Computed values

hexagonal aluminum nitride (AlN) (space group P6_3mc), cleavage through a sheet of P on N sites in the (10-10) plane, wurtzite phase, P areal density 1.62 nm⁻², i.e. 1 per 4 in-plane primitive cells, no net charge, cleavage between atomic layers separated by 1.79 Å, mixed Al/N termination on each side by r2SCAN+rVV10 on r2SCAN geometries (remark: not checked against measurements) => W_sep(with P) − W_sep(pure) per P atom for rigid cleavage -1.82 eV, peak cohesive stress in unrelaxed cleavage, approximated by the stress at r2SCAN's peak-stress opening 42.8 GPa, relative change in maximum cleavage stress with respect to the pristine crystal, estimated at the separation where the r²SCAN traction peaks -5.5 %
cubic silicon (Si) (space group Fd-3m), cleavage through a sheet of P on Si sites in the (100) plane, P coverage 1.69 atoms nm⁻² or 1 per 4 primitive 1×1 cells, no net cell charge, cleavage through a 1.36 Å interlayer gap by PBEsol on rescaled r2SCAN geometries (remark: not checked against measurements; may be of another magnetic state) => W_sep(with P) − W_sep(pure) per P atom for rigid cleavage -1.35 eV, peak cohesive stress in unrelaxed cleavage, approximated by the stress at r2SCAN's peak-stress opening 29.3 GPa, relative change in maximum cleavage stress with respect to the pristine crystal, estimated at the separation where the r²SCAN traction peaks -2.4 %